Calculated properties

r²SCAN predicts that BaPbVO4 in #63 has an average bond length from Pb to its 9 closest atoms of 2.728 Å.